Computed values

1. monoclinic In₅Ni₂SnSr₂ (C2, #5): HSE (remark: doubtful) mixing energy relative to SrNiSn₃ and SrNiIn₃ in the I4mm structure -14.79 meV/atom